When La6Pt2Au in P-31m, #162 is calculated with LDA (VWN), the electronic DOS in a window of about ±0.2 eV centered on the Fermi energy is 1.506 states/eV per atom.
We ran DFT-HSE06 on NaUS4 in R-3m and found that its electronic DOS in a window of about ±0.2 eV centered on the Fermi energy is 0.601 states/eV per atom.